{"formula": "(010) double perovskite IrCeSr2O6 surface", "case": "11.7 Å film", "xc": "HSE06 hybrid DFT", "remark": "doubtful: it includes the strain energy of another functional's geometry", "surface energy per unit area [J/m²]": 1.1}
{"formula": "M'-type lutetium tantalate", "case": "Lu-site Hf, 1 in 4", "xc": "DFT (PBEsol)", "substitution energy [eV]": 2.0}
{"formula": "(110) lanthanum antimonide surface", "sg": "P4/mmm", "case": "17.5 Å film", "xc": "r2SCAN+rVV10", "remark": "doubtful", "workfunction [eV]": 3.5}
{"formula": "Zr3Ta2AlC2", "sg": "P3m1", "case": "Cd substituting for Al, 1 in 4", "xc": "PET-MAD-S 1.6 (machine-learned potential)", "substitution energy [eV]": 1.0}
{"formula": "TlCsBr2", "sg": "R-3m", "case": "neutral Cs vacancy, 28-atom cell", "xc": "HSE06 hybrid DFT", "remark": "doubtful: the k-mesh, or the interpolation on it, may be too coarse", "calculated largest energy gap near the Fermi level [eV]": 3.778}
{"formula": "LaSc3Al8", "sg": "Cm", "case": "Mg substituting for Sc (next to 12 Al, 3 La and 1 Sc), 1 in 9", "xc": "r2SCAN meta-GGA", "N(E) within ~0.4 eV of EF [states/eV per atom]": 0.524}
{"formula": "CuAu-ordered copper indium sulfide", "case": "In-site W, 1 in 8", "measured": "undoped CuInS2 (tetragonal, I-42d): band gap = 1.5 eV (direct)", "xc": "HSE06 hybrid DFT", "calculated largest energy gap near the Fermi level [eV]": 0.637, "calculated E_gap (HOMO-LUMO) [eV]": 0.498, "total spin moment per cell [μ_B]": 1, "maximum site-projected spin moment [μ_B]": 0.629}
{"formula": "Ag2Pt5Mg", "sg": "C2/m", "case": "neutral Mg vacancy, 32-atom cell", "xc": "r2SCAN meta-GGA", "N(E) within ~0.4 eV of EF [states/eV per atom]": 0.621}
{"formula": "Al2ZnBa2", "sg": "C2/m", "case": "Zn-site Hg, 1 in 7", "xc": "r2SCAN+SOC", "remark": "doubtful: it includes the strain energy of another functional's geometry", "substitution energy [eV]": -0.5}
{"formula": "NiRuW2", "case": "(100) film, about 8 Å thick ({110} on the underlying tetragonal axes), with Ir for the outermost Ni", "xc": "HISS", "N(E) within ~0.2 eV of EF [states/eV per atom]": 0.662}
{"formula": "Au2Zr", "sg": "I4/mmm", "case": "Au-site Cu, 1 in 18", "xc": "PET-OMAD-S (machine-learned potential)", "substitution energy [eV]": 0.8}
{"formula": "ceria (CeO2)", "sg": "Fm-3m", "case": "Ce-site Nb, 1 in 8", "xc": "r2SCAN meta-GGA", "substitution energy [eV]": 2.6}